DFT results

- dinickel silicide (Ni<sub>2</sub>Si) in Pnma, P on Si's site near Si on Ni's site, replacing one 4c Ni atom whose nearest neighbor is Si at 2.32 Å: DFT-PBEsol (remark: not checked against measurements) formation energy relative to the P_Ni substitution, at the 4c Ni site with nearest neighbour Si at 2.32 Å -0.34 eV